DFT results

- FrLiZnSe$_2$ (francium lithium zinc selenide) (I$\bar{4}$m2): GGA-PBEsol hole mass (harmonic mean over directions) 0.454 m_e, shear modulus (Hill average) 19.47 GPa, Young's modulus (Hill average) 47.84 GPa, elastic constant C11 64.37 GPa, elastic constant C12 11.15 GPa, elastic constant C13 18.16 GPa